Calculated properties

BaMgIn3 in I4mm by DFT-PBEsol -> formation energy -0.37 eV atom⁻¹
ordered MoS0.4Se1.2Te0.4 in P3m1 by PET-OMat-S (machine-learned potential) (remark: doubtful: it includes the strain energy of another functional's geometry) -> formation energy -0.39 eV atom⁻¹
CsRbHgO2 in I4mm by SevenNet-l3i5+D3(BJ) (machine-learned potential) -> formation energy -1.10 eV atom⁻¹
ordered Hf0.5Zr0.5WSi2 in Pm by MACE-MPA-0 (machine-learned potential) -> formation energy -0.40 eV atom⁻¹
Ta4AuC2P in P-6m2 by PET-OMat-S (machine-learned potential) -> formation energy -0.62 eV atom⁻¹
ordered Hg0.5Zn0.5S0.25Te0.75 in Pm by DFT-PBEsol -> formation energy -0.26 eV atom⁻¹
ScZn3InO6 in R3m by DFT (r2SCAN) -> formation energy -2.08 eV atom⁻¹
TiNb3C2N2 in I4/mmm by DFT-PBEsol -> formation energy -1.07 eV atom⁻¹
ordered Hg0.75Mg0.25S in P-43m by PET-OMAD-S (machine-learned potential) -> formation energy -0.49 eV atom⁻¹
ordered MgS0.2Se0.8 in I4/mmm by TM -> formation energy -1.35 eV atom⁻¹
Cd4HgS2Se3 in R3m by DFT-PBEsol -> formation energy -0.52 eV atom⁻¹
ordered Sc3SiTe0.5Se1.5 in C2 by PET-MAD-S 1.6 (machine-learned potential) -> formation energy -1.45 eV atom⁻¹
TaPtTl in F-43m by DFT-PBEsol -> formation energy -0.06 eV atom⁻¹
Cu2Al3 in P-3m1 by MACE-MPA-0 (machine-learned potential) -> formation energy -0.17 eV atom⁻¹
Hf5Ru3 in P4/mmm by hybrid DFT (HSE06) -> formation energy -0.69 eV atom⁻¹
MgZn2S3 in P6_3mc by DFT (LDA) -> formation energy -1.09 eV atom⁻¹